Simulation summary

[r2SCAN] LaZr4S8 (R-3m): interband ε2 (3 eV) = 5.8, interband ε2 (5 eV) = 5.5
[r2SCAN] ScHf2AlC (P4/mmm): interband ε2 (3 eV) = 27, interband ε2 (5 eV) = 6.9
[r2SCAN] MgFe2 (P63/mmc): interband ε2 (3 eV) = 11, interband ε2 (5 eV) = 5.2
[r2SCAN] Zr5Fe4Zn (P4/mmm): interband ε2 (3 eV) = 19, interband ε2 (5 eV) = 11
[r2SCAN] Ti3Fe2Co (P4/mmm): interband ε2 (3 eV) = 24, interband ε2 (5 eV) = 11
[r2SCAN] Co7Ni (Fm-3m): interband ε2 (0.5 eV) = 75, interband ε2 (0.75 eV) = 45, interband ε2 (1 eV) = 30, interband ε2 (1.25 eV) = 24, interband ε2 (1.5 eV) = 18, interband ε2 (2 eV) = 19
[r2SCAN] Ti3WIr2 (Cmmm): interband ε2 (3 eV) = 17, interband ε2 (5 eV) = 14
[r2SCAN] Zr3Fe (C2/m): interband ε2 (3 eV) = 17, interband ε2 (5 eV) = 9.4
[r2SCAN] Ta2FeNi (Amm2): interband ε2 (0.5 eV) = 75, interband ε2 (0.75 eV) = 53, interband ε2 (1 eV) = 46, interband ε2 (1.25 eV) = 42, interband ε2 (1.5 eV) = 32, interband ε2 (2 eV) = 27
[r2SCAN] AgAuSn (R-3m): interband ε2 (3 eV) = 15, interband ε2 (5 eV) = 4.7
[r2SCAN] Nb2CoB2 (P4/mbm): interband ε2 (3 eV) = 18, interband ε2 (5 eV) = 11
[r2SCAN] CoIrGa2 (Fm-3m): interband ε2 (0.5 eV) = 28, interband ε2 (0.75 eV) = 18, interband ε2 (1 eV) = 18, interband ε2 (1.25 eV) = 20, interband ε2 (1.5 eV) = 25, interband ε2 (2 eV) = 23
[r2SCAN] Sc3Ru2Sn (P4/mmm): interband ε2 (0.5 eV) = 19, interband ε2 (0.75 eV) = 16, interband ε2 (1 eV) = 27, interband ε2 (1.25 eV) = 30, interband ε2 (1.5 eV) = 39, interband ε2 (2 eV) = 19
[r2SCAN] BaAlSi (P6_3/mmc): interband ε2 (3 eV) = 13, interband ε2 (5 eV) = 8.0
[r2SCAN] Zr4IrSi (P4/mcc): interband ε2 (3 eV) = 16, interband ε2 (5 eV) = 10
[r2SCAN] Zr4TcZn3 (P4/mmm): interband ε2 (0.5 eV) = 44, interband ε2 (0.75 eV) = 32, interband ε2 (1 eV) = 31, interband ε2 (1.25 eV) = 26, interband ε2 (1.5 eV) = 22, interband ε2 (2 eV) = 26
[r2SCAN] YScInAl (F-43m): interband ε2 (0.5 eV) = 13, interband ε2 (0.75 eV) = 16, interband ε2 (1 eV) = 30, interband ε2 (1.25 eV) = 40, interband ε2 (1.5 eV) = 35, interband ε2 (2 eV) = 26
[r2SCAN] Ca2Pd5Zn2Bi (P4/mbm): interband ε2 (0.5 eV) = 46, interband ε2 (0.75 eV) = 49, interband ε2 (1 eV) = 41, interband ε2 (1.25 eV) = 43, interband ε2 (1.5 eV) = 30, interband ε2 (2 eV) = 17
[r2SCAN+U+rVV10] HgMnF2 (R-3m): interband ε2 (3 eV) = 5.1, interband ε2 (5 eV) = 0.83
[r2SCAN] Pd8In2Ga (Immm): interband ε2 (0.5 eV) = 82, interband ε2 (0.75 eV) = 46, interband ε2 (1 eV) = 31, interband ε2 (1.25 eV) = 28, interband ε2 (1.5 eV) = 25, interband ε2 (2 eV) = 16
[r2SCAN] Mg4NiRh3 (R-3m): interband ε2 (0.5 eV) = 30, interband ε2 (0.75 eV) = 20, interband ε2 (1 eV) = 13, interband ε2 (1.25 eV) = 13, interband ε2 (1.5 eV) = 19, interband ε2 (2 eV) = 15
[r2SCAN] HfNb4Sb4 (I4/m): interband ε2 (0.5 eV) = 50, interband ε2 (0.75 eV) = 42, interband ε2 (1 eV) = 32, interband ε2 (1.25 eV) = 25, interband ε2 (1.5 eV) = 21, interband ε2 (2 eV) = 20
[r2SCAN] Ag (Fm-3m): interband ε2 (0.5 eV) = 0.00, interband ε2 (0.75 eV) = 0.00, interband ε2 (1 eV) = 0.00, interband ε2 (1.25 eV) = 0.00, interband ε2 (1.5 eV) = 0.00, interband ε2 (2 eV) = 0.00
[r2SCAN] La4CNF2 (P2/m): interband ε2 (3 eV) = 3.2, interband ε2 (5 eV) = 6.2
[r2SCAN] Zr2Pd9In (P4/mmm): interband ε2 (0.5 eV) = 23, interband ε2 (0.75 eV) = 18, interband ε2 (1 eV) = 17, interband ε2 (1.25 eV) = 19, interband ε2 (1.5 eV) = 29, interband ε2 (2 eV) = 39
[r2SCAN] Hf3NbRu4 (Pmmm): interband ε2 (0.5 eV) = 54, interband ε2 (0.75 eV) = 45, interband ε2 (1 eV) = 33, interband ε2 (1.25 eV) = 25, interband ε2 (1.5 eV) = 21, interband ε2 (2 eV) = 25
[r2SCAN] Ba2RhPtZn6 (Fm-3m): interband ε2 (0.5 eV) = 4.8, interband ε2 (0.75 eV) = 14, interband ε2 (1 eV) = 10, interband ε2 (1.25 eV) = 3.2, interband ε2 (1.5 eV) = 3.2, interband ε2 (2 eV) = 9.0
[r2SCAN] SrAu2Al2 (I4/mmm): interband ε2 (0.5 eV) = 51, interband ε2 (0.75 eV) = 28, interband ε2 (1 eV) = 16, interband ε2 (1.25 eV) = 16, interband ε2 (1.5 eV) = 23, interband ε2 (2 eV) = 17
[r2SCAN] Ca2Au (Pnma): interband ε2 (3 eV) = 2.4, interband ε2 (5 eV) = 5.2
[r2SCAN] LaMg7Cu5 (Imm2): interband ε2 (0.5 eV) = 166, interband ε2 (0.75 eV) = 74, interband ε2 (1 eV) = 43, interband ε2 (1.25 eV) = 25, interband ε2 (1.5 eV) = 18, interband ε2 (2 eV) = 14
[r2SCAN] Sr2PdCu2 (C2/c): interband ε2 (0.5 eV) = 68, interband ε2 (0.75 eV) = 41, interband ε2 (1 eV) = 24, interband ε2 (1.25 eV) = 17, interband ε2 (1.5 eV) = 14, interband ε2 (2 eV) = 9.8
[r2SCAN] ScMoGa (Imma): interband ε2 (0.5 eV) = 55, interband ε2 (0.75 eV) = 35, interband ε2 (1 eV) = 28, interband ε2 (1.25 eV) = 32, interband ε2 (1.5 eV) = 31, interband ε2 (2 eV) = 22